Calculated properties

We ran r2SCAN on orthorhombic BaCa₂Zn₂ (Cmmm) and found that its elastic constant (C11) is 36.5 GPa, its elastic constant (C12) is 18.6 GPa, its elastic constant (C13) is 21.6 GPa, its elastic constant (C22) is 28.3 GPa, its elastic constant (C23) is 14.8 GPa and its elastic constant (C33) is 29.0 GPa.
We ran HSE06 on tetragonal Ba₃InSe₄Cl (I4/mcm) and found that its calculated least direct gap is 3.36 eV, its calculated band gap with spin-orbit coupling is 3.18 eV and its calculated least direct gap with spin-orbit coupling is 3.29 eV.
When rhombohedral ScZr₄Ni₅Sn₅ (R3m) is calculated with r2SCAN, the electrons per atom (filled shells, Sc 3d) is 1.8, the band centre from the Fermi level (filled shells, Sc 3d) is -1.52 eV, the electrons per atom (filled shells, Zr 4d) is 3.1, the band centre from the Fermi level (filled shells, Zr 4d) is -1.86 eV, the electrons per atom (filled shells, Ni 3d) is 8.9 and the band centre from the Fermi level (filled shells, Ni 3d) is -1.80 eV.
We ran r²SCAN+rVV10 on triclinic C₁₂H₁₁N₃O₃ (P1̄) and found that its electrons per atom (filled shells, N 2p) is 3.2 and its band centre from the valence band top (filled shells, N 2p) is -4.52 eV.
We ran r2SCAN on HfIrCuSn (F-43m) and found that its calculated least direct gap is 0.93 eV and its calculated band gap with spin-orbit coupling is 0.28 eV.
When Ca(OH)2 (P21/c) is calculated with HSE06, the calculated least direct gap is 6.30 eV and the calculated band gap with spin-orbit coupling is 6.30 eV.
When tetragonal Y₅Cu₄Ag (P4/mmm) is calculated with r2SCAN (remark: metallic, and in good metals electrons carry most of the heat), the bulk over shear modulus is 2.08, the longitudinal sound speed is 4.41 km/s, the transverse sound speed is 2.38 km/s, the mean sound speed is 2.66 km/s, the Debye temperature is 285 K and the minimum lattice thermal conductivity is 0.66 W/(m K).
When orthorhombic Rb₂VO₃ (Cmcm) is calculated with r²SCAN+U, the magnetisation is 0.11 T.
When cubic lanthanum monoxide (I4̄3m) is calculated with r²SCAN+rVV10, the field gradient Vzz (La) is -37.7 ×10²¹ V/m², the field gradient's asymmetry (La) is 0.00, the quadrupole coupling size (La) is 188 MHz, the highest NQR line (La) is 40.2 MHz, the field gradient Vzz (O) is -2.04 ×10²¹ V/m² and the field gradient's asymmetry (O) is 0.00.
When tetragonal PtCu₄Zn₄ (I4/mmm) is calculated with r2SCAN (remark: metallic, and in good metals electrons carry most of the heat), the bulk over shear modulus is 3.54, the longitudinal sound speed is 4.46 km/s, the transverse sound speed is 2.02 km/s, the mean sound speed is 2.28 km/s, the Debye temperature is 290 K and the minimum lattice thermal conductivity is 0.86 W/(m K).
We ran r2SCAN on hexagonal SrAuAl (P6̄m2) and found that its resistivity times mean free path along worst axis is 12.8 ×10⁻¹⁶ Ω m².
When monoclinic NaCo₂F₆ (C2/m) is calculated with r²SCAN+U, the hole mass (along a) is 20 m_e and the hole mass (along b) is 48 m_e.